Simulation summary

crystal; space group; system; theory; result
orthorhombic IrSbTe; #29; -; DFT-LDA; calculated smallest direct gap 0.755 eV
triclinic Na2H6SeSO10; #1; neutral S self-interstitial, 40-atom cell; GGA-PBEsol; maximum atomic displacement in the host lattice 1.136 Å